Formula, Theory, Remark, "Surface migration energy by the hopping mechanism, second easiest direction [eV]"
a single P adatom on bare InAs(110), r²SCAN+rVV10, "this method missed its lab check on barriers; a lower route may have been missed; the adatom is metastable, as it's lower once it enters or rearranges the surface; it may sink or react before it hops", 1.191